| Compound | Symmetry | System | Theory | Remark | Result | measured |
|---|---|---|---|---|---|---|
| Co1 Ta1 Ti2 | P4/mmm | - | PBEsol | - | average volume per atom 14.8 Å³/atom | - |
| (11-20) C2 Nb1 V2 surface | R-3m | 7.5 Å film | LDA | - | vacuum work function 3.60 eV | - |
| Au1 C2 Si1 V4 | P-6m2 | - | r2SCAN+SOC | - | average DOS within approximately ±0.2 eV of the Fermi level 0.640 states/eV per atom | - |
| ScTe | P63/mmc | Ta substituting for Sc, 1 in 16 | r2SCAN+SOC | doubtful: it includes the strain energy of another functional's geometry | energy of substitution 3.49 eV | - |
| (11-20) Au3 Rb1 Si1 surface | R3m | 13.6 Å film | PBEsol | - | vacuum work function 3.48 eV | - |
| Fe2 O6 Sn1 Tl1 | R3 | Mn_Fe (site 2 of 2), 1 in 8 | HSE06 | doubtful: the cells may differ in a second way, such as a distortion that only some of them made, so their differences needn't come from the stated change | total spin moment ms of the cell 0.866 Bohr magnetons | - |
| Cr1 Hf1 N3 Ti1 | P3m1 | neutral Va_Hf, 24-atom cell, from the pure elements | r²SCAN | not the ground state | formation energy E_f 2.08 eV | - |
| Co5 Cu1 Pt2 | Cmmm | - | MACE-MPA-0 (machine-learned potential) | - | ΔHf -0.03 eV atom⁻¹ | - |
| (001) Ni4 Sb2 Y1 surface | P4_2/mnm | 10.0 Å film | r²SCAN | - | mean NN distance 2.539 Å; extent of the slab's atomic coordinates along the surface normal 8.507 Å; shortest interatomic contact 2.422 Å | - |
| (10-10) Ge2 Hf1 Ni3 surface | P6_3/mmc | 7.0 Å film | HSE06 | doubtful: it includes the strain energy of another functional's geometry | surface energy γ 1.79 J m-2 | - |
| CaSnO3 (calcium metastannate) | R-3 | Ga_Sn, 25% Ga | PBEsol+D3 | - | total spin moment ms of the cell 1 Bohr magnetons; largest on-site spin moment 0.164 Bohr magnetons | - |
| Al4 Ba1 Sr1 | F-43m | neutral Va_Al, 24-atom cell | vdW-DF2 | - | average DOS within approximately ±0.4 eV of the Fermi level 0.525 states/eV per atom | - |
| MgTe | R-3m | - | DSH | - | computed largest energy gap near the Fermi level 3.335 eV; computed ε(lowest unoccupied) − ε(highest occupied) 3.335 eV | MgTe (phase not stated): band gap = 3.6 eV |
| KBr3 (potassium tribromide) | R-3m | Te_Br (2-fold site), 1 in 24 | r²SCAN | - | unit-cell parameter a 5.262 Å; lattice parameter c 23.57 Å; mean distance between the dopant and its 2 nearest neighbours 2.732 Å; change in average atomic volume 0.023 % | - |
| Ba2 Cu3 S6 V1 | C2/c | Sb_S (4-fold site), 1 in 12 | mTASK | - | computed largest energy gap near the Fermi level 0.601 eV; computed ε(lowest unoccupied) − ε(highest occupied) 0.000 eV | - |
| Se8 Ti3 Zr1 | R-3m | - | HSE06+D3(BJ) | doubtful: it includes the strain energy of another functional's geometry | ΔHf -1.30 eV atom⁻¹ | - |
| cubic rubidium hexaiodopalladate(IV) | - | (111)-oriented surface, 12.8 Å film | BLYP | - | ionization potential (IP) 5.43 eV | - |
| Ba2YTaO6 | I4/m | (100) surface, 11.8 Å film | r2SCAN+D3(BJ)-ATM | - | surface energy γ 1.39 J m-2 | - |
| Ga1 Ge3 Ir4 Y2 | P-4m2 | neutral Ga_Y, 30-atom cell, from the pure elements | PBEsol | - | formation energy E_f 3.47 eV | - |
| Cu2 Ge1 Mn1 Se4 | I-42m | neutral Li_i, 32-atom cell | PBEsol | - | average DOS within approximately ±0.4 eV of the Fermi level 0.226 states/eV per atom; spin polarization around the Fermi energy -7.21 %; total spin moment ms of the cell 18.35 Bohr magnetons; largest on-site spin moment 3.973 Bohr magnetons | - |
| Ag2 F6 Mn1 | C2/m | O_F (site 2 of 2), 5.56% O | optPBE-vdW | - | total spin moment ms of the cell 8.001 Bohr magnetons; largest on-site spin moment 2.732 Bohr magnetons | - |
| cubic calcium zirconium hexafluoride | Fm-3m | - | HSE06 | - | computed Eg 9.32 eV | - |
| (001) F1 Mo1 O4 Sc1 surface | C2/m | 14.8 Å film | PBEsol | - | ionization potential (IP) 8.93 eV | - |
| La1 O4 Pd2 | I4_1/a | neutral La_Pd, 28-atom cell | PBEsol | - | average DOS within approximately ±0.4 eV of the Fermi level 0.519 states/eV per atom | - |